Calculations on the gas-phase dissociative electron attachment e⁻ + SiF2(NMe2) → SiF2⁻ + NMe2 with r2SCAN-D4//ωB97X-D3(BJ) (remark: not checked against measurements) yield a thermochemical reaction threshold ΔE(0 K) of 1.67 eV.

Calculations on thermal atomic layer deposition of molybdenum on molybdenum (110) by alternating exposures to first Mo((CH3)3CN)2(N(CH3)2)2 and then CH3CH2OH (doses: 10 Pa for 2 s then 100 Pa for 10 s, with 5 s purges) with a mean-field microkinetic model on rev-vdW-DF2 (worse than guessing on published processes) (remark: this model missed its lab check; the model has no sink for the precursor's carbon, so any that stays limits growth; saturation is unsure, as dense layers rebuild the surface; no growth of Mo, with solid C favoured; that may be false, as this functional puts deposition too far uphill) yield a net Mo gain per ALD cycle at a substrate temperature of 200 °C of 0.00 atoms/nm², a net Mo gain per ALD cycle at a substrate temperature of 300 °C of 0.00 atoms/nm² and a net Mo gain per ALD cycle at a substrate temperature of 400 °C of 0.00 atoms/nm².

With r2SCAN ΔSCF on r2SCAN+rVV10 geometries, we obtain for a Cl atom (bonded to 3 Rh of the surface) of reacted SiMeCl3 (split into CH3Cl2Si (on Rh) and Cl (on Rh)) on bare Rh(111) (coverage 1.01 per nm²) (remark: its lab check passed, but had no case like this; other products may be lower) a Cl 2p3/2 binding energy (referenced to the Fermi level, calibrated to one measured line) of 198.64 eV.

Calculations on the reaction B(OH)(g) + e⁻ → B⁺(g) + OH⁻(g) + e⁻ with ωB97M-V//ωB97X-D3(BJ) (remark: not checked against measurements) yield a thermochemical reaction threshold ΔE(0 K) of 13.39 eV.

With PBEsol + Boltzmann transport with a constant mean free path, we obtain for bismuth iodide (Bi4I) (space group C2/m, No. 12) (r2SCAN structure, axes b < c < a) (remark: the same calculation in r2SCAN missed its lab check; without dispersion, so weakly bound layers or chains may lie too far apart; the mean Hall coefficient's sign depends on the scattering that is assumed; so anisotropic that a polycrystal's value can lie far from the mean) an ordinary Hall coefficient R0 in the weak-field limit at 295 K, averaged over directions (negative for electron-like carriers) of 18.0 ×10⁻¹⁰ m³/C.

Calculations on tricarbonyl(trimethylenemethane)ruthenium adsorbed on a full inhibitor layer of (dimethylamino)trimethylsilane (bound by SiMe3(NMe2) + H* → SiC3H9* + C2H7N; 2.5 per nm²), less one molecule per cell, on a-Si2N2O (NH2: 1.7 nm⁻², OH: 3.4 nm⁻², NH: 3.4 nm⁻²) (1.18 nm² cell, gas at 10 Pa) with transition-state theory on HSE06-D3(BJ)//r2SCAN+rVV10 (remark: not checked against measurements; one patch of a glass that a learned potential made; the slab has a lower form; with estimated vibrations) yield a log10 of the equilibrium fractional coverage by the intact molecule at 250 °C, ignoring reactions of -8.3.

Calculations on gaseous CoClBr⁻ (triplet, anion of: bromochlorocobalt) with ωB97X-D3(BJ) yield a harmonic frequency ω_1 (of 4 modes, lowest first) of 90 cm^-1, a harmonic frequency ω_2 (of 4 modes, lowest first) of 90 cm^-1, a harmonic frequency ω_3 (of 4 modes, lowest first) of 219 cm^-1 and a harmonic frequency ω_4 (of 4 modes, lowest first) of 371 cm^-1.

With HSE06 on r2SCAN geometries, we obtain for a Ga atom (bonded to 4 O; 3.07 Å from the defect) at an O vacancy holding two H (charge +2; as one H on metal and a hydroxyl; the missing O was bonded to 1 Ga and 3 Zn; nearest metals Ga at 1.7 Å, Zn at 2.1 Å, Zn at 2.2 Å, Zn at 2.7 Å and Ga at 3.0 Å) in amorphous phase of In-Ga-Zn-O with 1:3:2 cation stoichiometry (remark: such values missed their lab check; a learned potential made the glass; includes a lasting rearrangement of the glass; the sign means little, as η is near 1) a NQCC C_Q for Ga-71 of 10.5 MHz.

With scalar-relativistic PBE0, we obtain for an isolated pair of neutral P and Zr atoms (lowest electronic state found, relative to the separate atoms) (remark: not checked against measurements) a pair potential V(r) at r = 1.1 Å of 72.04 eV, a pair potential V(r) at r = 1.2 Å of 45.80 eV, a pair potential V(r) at r = 1.3 Å of 29.22 eV, a pair potential V(r) at r = 1.4 Å of 18.14 eV, a pair potential V(r) at r = 1.5 Å of 10.48 eV and a pair potential V(r) at r = 1.6 Å of 5.126 eV.

Calculations on an isolated pair of neutral C and Kr atoms (lowest electronic state found, spin-unrestricted) with scalar-relativistic ωB97M-V (remark: unlike r2SCAN's) yield a twice the total spin projection (2S_z) at 0.3 Å of 0.00, a twice the total spin projection (2S_z) at 0.4 Å of 2, a twice the total spin projection (2S_z) at 0.45 Å of 0.00 and a twice the total spin projection (2S_z) at 0.5 Å of 0.00.

With r²SCAN, we obtain for wurtzite GaN co-doped with Zn (25% of cation sites) and Si (25% of cation sites) (stress-free, one quasi-random Ga24Zn12Si12N48 cell) (remark: the same calculation in r2SCAN+rVV10 missed its lab check) a basal-plane high-frequency permittivity ε∞,11, 3 ∥ c of 5.23 and an εzz^∞ (z ∥ c) of 5.39.

With LC-ωPBE-D3(BJ)/SMD//B3LYP-D4 with no outer waters, we obtain for [Ru(H2O)6]³⁺ + C2H2N3⁻ ⇌ [Ru(C2H3N3)(OH)(H2O)4]²⁺ + H2O in water (ligand, in any protonation state: 1,2,3-triazole) (remark: the same calculation in ωB97M-V/SMD missed its lab check; the method's mean absolute error on like measurements is 8.8 log units) a binding constant expressed as log10 K at 25 °C of 29.7.

With r2SCAN+rVV10, we obtain for Ba-alloyed SrTiO3 perovskite with 4 Ba on the Sr sublattice per 8 formula units (one quasi-random cell, stress-free, space group Cc) (remark: not checked against measurements) an avg. bond distance for Sr of 2.763 angstrom, a minimum Sr bond distance d_min of 2.681 angstrom, a Sr effective coordination number of 11.8, a maximum displacement d_max of Sr from its ideal site of 0.11 angstrom, an avg. bond distance for Ba of 2.814 angstrom and a minimum Ba bond distance d_min of 2.742 angstrom.

Calculations on the ferroelectric orthorhombic phase of ZrO2 with 6.25% Ce on cation sites, the dopants filling neighbouring cation layers perpendicular to [010] one after another (stress-free, Zr30Ce2O64 cell) with HSE06 on r2SCAN+rVV10 geometries (remark: not checked against measurements) yield a calculated energy gap (counting any defect levels) of 4.00 eV.

With rev-vdW-DF2, we obtain for SiO adsorbed on Si-terminated C54-TiSi2(111) (remark: this method missed its lab check on binding energies) an adsorption free energy in the harmonic approximation at 200 °C and 10 Pa of -1.04 eV, an adsorption free energy in the harmonic approximation at 300 °C and 10 Pa of -0.79 eV and an adsorption free energy in the harmonic approximation at 400 °C and 10 Pa of -0.54 eV.

With RPBE, we obtain for diffusion of the Co self-interstitial along the coincidence interface of B20 CoSi(001) with Ti-terminated TiN(111) (matched at 6:15 surface cells, rotated by 0°, TiN strained by 1.5% and -2.4%) (remark: the same calculation in r2SCAN missed its lab check; an idealized interface; the defect's lowest form includes an antisite, and might come apart; not relaxed in its magnetic state; the interface was relaxed in a higher electronic state) a barrier height for diffusive migration along [100] of 1.63 eV, a barrier height for diffusive migration along [010] of 1.63 eV, a lowest-direction migration energy relative to bulk of 0.41 eV and a migration barrier in the easiest direction minus the bulk's, plus the segregation energy of -2.57 eV.

With r²SCAN, we obtain for O at the coincidence interface of Rh(111) with O-terminated α-quartz SiO2(0001) (one solute atom per 0.81 nm², matched at 13:4 surface cells, rotated by 13.9°, SiO2 strained by -1.5% and -1.5%) (remark: not checked against measurements; an idealized interface, with no sites tried inside the SiO2; the host has moments that may be an artifact; the fracture surfaces are metastable; the bare oxygen-rich face may have a lower form) an E_seg,FS (interstitial site in bulk Rh, solute on the Rh fracture surface, negative if favourable) of -3.18 eV.

With LAK ΔSCF on r2SCAN geometries, we obtain for a Ga atom (neighbours O at 1.89, 1.90, 1.93 and 1.96 Å; H at 1.74 Å; nearest metal Zn at 2.78 Å; 1.74 Å from the defect) at interstitial H (charge -1; as H on metal; nearest metals Ga at 1.7 Å, Ga at 1.8 Å, In at 2.7 Å, Zn at 3.0 Å and Ga at 3.3 Å) in amorphous phase of In-Ga-Zn-O with 2:1:2 cation stoichiometry (remark: not checked against measurements; a learned potential made the glass; usually not the lowest form at this charge; without the cell's charged background, about 0.2 eV higher per unit of positive charge) a gallium 2p core-level binding energy minus its mean value in the film without defects of -0.06 eV.

Calculations on the gas-phase ion-pair formation e⁻ + triaz → (CH3)2CHNNNC(CH3)2⁺ + H⁻ + e⁻ (parent molecule: the neutral radical of the 1,3-diisopropyltriazenido ligand) with B2GP-PLYP-D3(BJ)//ωB97X-D3(BJ) (remark: not checked against measurements) yield a thermochemical reaction threshold ΔE(0 K) of 8.52 eV.

Calculations on the aqueous cleavage of the Ge-O bond of Ge(OH)3-OSiH3 (a cluster model of SiGe's oxide) by NH3 (3 further explicit waters, etchant at 1 mol/L, associative path) with ωB97M-V/C-PCM//B3LYP-D4 (remark: this method missed its lab check; in ωB97M-V/SMD it lies below a neighboring minimum, so is no barrier from that side) yield a G(TS4) − G(separated reactants) for Ge-O cleavage at 25 °C of 46.8 kJ/mol.

With HSE06, we obtain for intralayer interstitial B in free-standing monolayer MoS2 (2H phase) a highest accessible stable charge state q of 1 e and a lower end of the range of stable charges of -1 e.

With r2SCAN + T-matrix and Boltzmann transport, we obtain for H on O's site in wurtzite BeO (space group P63mc) (charge +1, no free-carrier scattering, 1e20 defects/cm³, 300 K, relaxation-time approximation) (remark: this method missed its lab check on dopants that give free carriers; the defect's scattering is probably a little low) a phonon frequency at 50% cumulative lattice thermal conductivity of 8.3 THz and a MFP below which phonons contribute 50% of the lattice thermal conductivity of 51 nm.

Calculations on Si-F bond scission by NH3 in the halogen-etched Si model cluster Si(SiH3)3-F in water (3 further explicit waters, etchant at 1 mol/L, associative path) with PBE0-D3(BJ)/SMD//B3LYP-D4 (remark: this method missed its lab check) yield a free energy of the pre-reaction complex with respect to the isolated reactants at 25 °C of 28.7 kJ/mol, a G_rel of the 1st TS (forming Si–N bond, 25 °C, zero at separated reactants) of 52.2 kJ/mol, a G_rel of the intermediate (adduct, 25 °C, separated reactants as reference) of 28.1 kJ/mol, a ΔG‡(TS2) with respect to the separated reactants for Si–F bond scission at 25 °C of 75.4 kJ/mol and a relative Gibbs energy of the post-reaction complex (25 °C, separated reactants as zero) of 48.7 kJ/mol.

With r2SCAN+rVV10, we obtain for a free-standing (111) film of 3 cation layers cut from polar orthorhombic (Pca21) Hf0.5Zr0.5O2 (polar axis c, Hf and Zr in alternate planes, in-plane lattice relaxed, with areas as cut, bare) (remark: not checked against measurements; the k-mesh can miss a band edge) a χ (bulk CBM, P⁺ surface) of 2.13 eV and a bulk-referenced electron affinity (negative polarization face) of 3.33 eV.